Calculated properties

## Ca3CoO [Pm-3m]
hybrid DFT (HSE06) results
density of states within about 0.2 eV of the Fermi level: 0.450 states/eV per atom
spin polarisation near the Fermi level: -4.63 %
largest spin moment on one atom: 1.978 μB